First-principles data

Hf2Co7 (space group Fmmm, No. 69) by r²SCAN => total DOS at the Fermi energy calculated with SOC 0.92 per eV per atom, SOC-corrected cohesive energy 5.14 eV/atom